Simulation summary

DFT-HSE06 gives monoclinic GaEuO$_3$ in C2/m, #12 (uniaxial [100] strain of +1.6%) a highest spin moment of any atom of 5.904 μB.

DFT-PBE gives cubic Ag$_2$Ru in Fm-3m, #225 a highest spin moment of any atom of 1.603 μB.

PBE+U predicts that YZn3CoO6 in R3m has a highest spin moment of any atom of 1.980 μB.

DFT-PBE predicts that Fe3AgB2 in P6422 has a highest spin moment of any atom of 2.390 μB.

DFT-r2SCAN predicts that orthorhombic Cr$_2$CdO$_5$ in Cmcm, #63 has a highest spin moment of any atom of 2.150 μB.

DFT-r2SCAN predicts that cubic V$_3$Ba$_4$NaO$_{12}$ in Im-3m, #229 has a highest spin moment of any atom of 0.000 μB.

DFT-r2SCAN gives RbMnSbO4 in Pnma a highest spin moment of any atom of 4.450 μB.

PBE+U predicts that trigonal Mn$_2$Li$_3$Na$_{11}$O$_9$ in P3, #143 has a highest spin moment of any atom of 4.530 μB.